DFT results

DFT (PBEsol) run on Ba2SnBi2 (Cmc21) finished: formation enthalpy = -0.74 eV/atom
hybrid DFT (HSE06) run on Li2BaSnSTeSe2 (Cm) finished: formation enthalpy = -1.26 eV/atom
hybrid DFT (HSE06) run on tetragonal calcium tungstate, under biaxial strain of +1% in the (100) plane finished: calculated band gap = 5.57 eV
MACE-MPA-0 (machine-learned potential) run on CsAuHgO2 (Cmme) finished: min. optical phonon freq. at Γ (imag. as negative) = -27.81 cm^-1
DFT (r2SCAN) run on Pb4MgS3Se2 (I4mm) finished: hole eff. mass (directional harmonic avg.) = 0.292 m0
WC run on L12 PtNi3 (Pm-3m), under +1.2% shear between [110] and [001] finished: density of states N(E) averaged over approximately E_F ± 0.2 eV = 1.655 states/eV per atom, average band velocity magnitude at E_F = 2.511 10⁵ m/s, spin polarization around the Fermi energy = -59.79 %, largest local spin magnetic moment μ_spin = 0.670 μB, E_strain = 0.745 meV/atom, shear stress = 1.677 GPa
DFT (PBEsol) run on Sn5S2Se2Te (R3m) finished: length of lattice vector a = 4.201 Å, cell length c = 51.21 Å, mass density = 6.004 g/cc, average nearest-neighbor distance ⟨d_NN⟩ = 2.941 Å, minimum first-shell distance around Sn = 2.887 Å, longest Sn bond length in the first coordination shell = 3.117 Å
EAM (force field) run on Co2Au6Ni (Fmmm) (remark: without LO-TO splitting) finished: highest phonon wavenumber at q = 0 (without LO–TO splitting) = 200 cm^-1
DFT (PBEsol) run on Mg2LuAu2Ga2 (R-3m) finished: atomic volume = 19.0 Å³/atom
LDA+SOC run on SrNbS3 (Pm-3m) finished: atomic volume = 21.8 Å³/atom
DFT (r2SCAN) run on ZrSiSe4 (I41/amd) finished: electron band mass = 0.27 m0
mTASK run on orthorhombic potassium niobate finished: electron band mass = 0.57 m0
vdW-DF-cx run on ZrTiSi (Pnma), lattice fixed to that of ZrNiSi finished: density of states N(E) averaged over approximately E_F ± 0.4 eV = 0.842 states/eV per atom
DFT (LDA) run on KSrP (P4/nmm) finished: formation enthalpy = -0.74 eV/atom
DD-r²SCANH run on K2TlNbO4 (I-42m) finished: calculated smallest valence-to-conduction band gap at the same k-point = 6.168 eV
TM run on Ge3Si2C (Cm), under 12 GPa pressure finished: calculated band gap = 0.00 eV